W on Ga's site with added H near the interface of amorphous Al2O3 on amorphous InGaZnO4 (2.6 Å into the amorphous InGaZnO4 from interface 2) was studied in HSE06 (remark: one site in one model; includes a wider rearrangement of the stack; an unsure charge correction; its depth differs with its charge; not checked against measurements), where its binding energy (positive if bound) relative to interstitial H 4.7 Å into the amorphous InGaZnO4 (Fermi level at the VBM of amorphous InGaZnO4) equals 0.02 eV, its binding energy (positive if bound) relative to interstitial H 4.7 Å into the amorphous InGaZnO4 (Fermi level at mid-gap of amorphous InGaZnO4) equals 0.02 eV and its binding energy (positive if bound) relative to interstitial H 4.7 Å into the amorphous InGaZnO4 (Fermi level at the CBM of amorphous InGaZnO4) equals 0.02 eV.